DFT results

With r²SCAN, we obtain for the (132) face of Zn4Ag7Mg in Cmmm a γ_surf of 0.98 J/m2.
With r²SCAN, we obtain for Ca2Au3Sb in Pmm2 a compression modulus of 63 GPa.